Simulation summary

formula, space group, system, method, remark, result
amorphous In-Ga-Zn oxide (In:Ga:Zn = 3:1:2), -, "random atom, defect-free", LAK ΔSCF on r2SCAN geometries, not checked against measurements; a learned potential made the glass, "core-level Zn 2p binding-energy shift (relative to its element's mean in the defect-free film, mean over 14 sites) -0.07 eV; core-level Zn 2p binding-energy shift (relative to its element's mean in the defect-free film, lowest of 14 sites) -0.37 eV; core-level Zn 2p binding-energy shift (relative to its element's mean in the defect-free film, highest of 14 sites) 0.29 eV; scatter (1σ) of the core-level Zn 2p binding-energy shift (over 14 sites) 0.19 eV"
adsorbed SiBr2CH3 on W(110), -, -, rev-vdW-DF2, "some starts fell apart, so it may be short-lived", shortest bond from adsorbate Si to surface W 2.45 Å; shortest bond from adsorbate Br to surface W 2.73 Å; C-H bond length within the adsorbate 1.10 Å; C-Si bond length within the adsorbate 1.88 Å; Si-Br bond length within the adsorbate 2.44 Å
amorphous Si40O40N18C10H14 cell representing SiOCN with 11 at.% H, -, "reaction Si-N + H2O → Si-OH + H-N of one molecule with one Si-N bond, at one 1.68 Å bond picked for a low transition state, with the attacked Si bonded to 3 O and 1 N, and the leaving N to 1 H and 2 Si at angles of 118° and 125° to the bond, with the molecule beside it, before it reacts", r2SCAN+rVV10, the glass is a bond-switching model, Bader charge of the attacked Si 3.22 e; Bader charge of the leaving N -2.00 e; Bader charge of the molecule's O -1.29 e; Bader charge of the transferred H 0.64 e
BaIrIn2, Cmcm, "r2SCAN-relaxed structure, a < c < b", r2SCAN with spin–orbit coupling, -, ballistic conductance per area (across the (001) plane) 0.319 ×10¹⁵ S/m²; ballistic conductance per area (across the (100) plane) 0.388 ×10¹⁵ S/m²; ballistic conductance per area (across the (010) plane) 0.210 ×10¹⁵ S/m²; ballistic conductance per area (across the (110) plane) 0.373 ×10¹⁵ S/m²; ballistic conductance per area (across the (101) plane) 0.383 ×10¹⁵ S/m²; ballistic conductance per area (across the (011) plane) 0.310 ×10¹⁵ S/m²
splitting of chemisorbed SiHBr into adsorbed SiH and a bromine adatom on Si-terminated MoSi2(112) with the tetragonal structure, -, -, RPBE//rev-vdW-DF2, -, activation barrier from the adsorbed reactant 0.16 eV
amorphous InGaZnO4, -, "Zn atom (bonded to 4 O; 4.00 Å from the defect) at an O vacancy (charge 0; the missing O was bonded to 1 In and 2 Ga; nearest metals Ga at 1.9 Å, In at 2.2 Å, Ga at 3.0 Å, In at 3.0 Å and Zn at 3.5 Å)", LAK on r2SCAN geometries, "such values missed their lab check; a learned potential made the glass; includes a lasting rearrangement of the glass; the sign means little, as η is near 1", quadrupole coupling C_Q of ⁶⁷Zn 30.7 MHz
zinc-blende SiGe, F-43m, "interstitial B, an ordered alloy, charge +1, C3v symmetry, local vibrational mode: the highest of 3 found about its light atoms", r²SCAN, the structure may be metastable in r2SCAN; further local modes may be missing, share of the mode's kinetic energy (on the defect's B) 0.87; share of the mode's kinetic energy (on a Si 2.02 Å from the defect's B) 0.11; angle of the motion from a ⟨111⟩ direction (for the defect's B) 0 degrees
the gas-phase dissociative ionization e⁻ + RuOF4 → RuF4 + O⁺ + 2 e⁻, -, -, CCSD(T)//ωB97X-D3(BJ), not checked against measurements; some of this molecule's thresholds have a large triples correction, thermochemical threshold energy at 0 K 17.04 eV